{"formula": "C10H16N2O4", "sg": "No. 14", "xc": "r2SCAN+rVV10", "mean Bader basin volume (C) [Å³]": 8.5, "mean Bader basin volume (H) [Å³]": 5.7, "mean Bader basin volume (O) [Å³]": 17.5, "mean Bader basin volume (N) [Å³]": 14.5}
{"formula": "CdBeZr", "sg": "No. 63", "xc": "DFT-r2SCAN", "states at the Fermi level [per eV per atom]": 0.36}
{"formula": "Sn4InMg4", "sg": "No. 87", "xc": "DFT-r2SCAN", "absorption of a small sphere in water (400 to 700 nm) [μm²/μm³]": 7.0, "absorption of a small sphere in water (700 to 1350 nm) [μm²/μm³]": 1.5}
{"formula": "PdNi3Ti2ZrAs4", "sg": "No. 6", "xc": "DFT-r2SCAN", "mean Bader charge (Zr) [e]": 1.64, "mean Bader charge (Ti) [e]": 1.45, "mean Bader charge (Ni) [e]": -0.17, "mean Bader charge (Pd) [e]": -0.53, "mean Bader charge (As) [e]": -0.88}
{"formula": "SnTaO3", "sg": "C2", "xc": "DFT-r2SCAN", "elastic constant (C46) [GPa]": -0.2}
{"formula": "PaTaMn2H6", "sg": "R-3m", "xc": "DFT-r2SCAN", "magnetic moment [μB/atom]": 0.00}
{"formula": "MgAl2Te3Se", "sg": "P1", "xc": "r2SCAN+rVV10", "band centre from the valence band top (filled shells, Se 4p) [eV]": -2.49}
{"formula": "Al2Au2Cu", "sg": "No. 59", "xc": "DFT-r2SCAN", "resistivity times mean free path along worst axis [×10⁻¹⁶ Ω m²]": 13.6}